Crystal	System	Theory	Remark	¹⁷O quadrupolar coupling constant C_Q [MHz]
amorphous InGaZnO4 (cooled at 270 K/ps)	O atom (bonded to 1 In, 1 Ga and 1 Zn at 1.81 to 2.10 Å), defect-free, quenched sample 4	LAK on r²SCAN geometries	such values missed their lab check; a learned potential made the glass	2.99